First-principles data

According to HSE, ordered LuAl0.25Ga0.75C [Cm] has a formation energy from the elements of -0.46 eV per atom. At the GGA-PBEsol level, KAgCl3 [C2/c] shows a formation energy from the elements of -1.05 eV per atom. At the LDA level, ordered Ba0.5Sr0.5SnZnSb2 [Cm] shows a formation energy from the elements of -0.42 eV per atom. At the PET-OMat-S (machine-learned potential) level, NbFeIrAl [F-43m] shows a formation energy from the elements of -0.51 eV per atom.